We ran r²SCAN on an O atom (bonded to 2 In and 2 Ga; 3.11 Å from the defect) at interstitial H (charge -1; as a hydroxyl; nearest metals Ga at 2.5 Å, Ga at 2.6 Å, Ga at 2.6 Å, Ga at 2.6 Å and In at 2.6 Å) in a-In–Ga–Zn–O with cation ratio In:Ga:Zn = 1:2:1 (remark: not checked against measurements; a learned potential made the glass; metals trap two of the electrons, and in HSE06 such forms are almost never as stable as charge +1; without the cell's charged background, about 0.2 eV higher per unit of positive charge; with the core hole its sign may differ) and found that its initial-state ΔBE(O 1s) vs. the O mean in the defect-free film is 0.04 eV and its initial-state O 1s core-level binding energy shift relative to the same atom in the defect-free structure is -0.56 eV.
We ran rev-vdW-DF2 on C in place of one Ni atom 3.8 Å below the Ni-terminated δ-Ni2Si(100) surface (axes b < a < c, C relaxes off the site) and found that its h_C above the clean-surface top atomic plane is -1.70 Å, its off-center displacement of C is 2.09 Å, its shortest d(C–Ni) is 1.91 Å, its shortest d(C–Si) is 2.05 Å, its q_Bader(C) is -1.00 e and its maximum displacement of the host atoms is 0.77 Å.